Computed values

Re monomer on Al(111); r²SCAN+rVV10 (remark: the adatom is metastable, as it's lower once it enters or rearranges the surface; functionals disagree on its spin); shortest distance to an Al atom at the most stable adsorption site: 2.37 angstrom; had at the global-minimum site (zero at the clean surface's outermost atom): 1.56 angstrom; magnitude of the adatom's Hirshfeld magnetic moment (spin only) at the lowest-energy site: 1.22 μ_B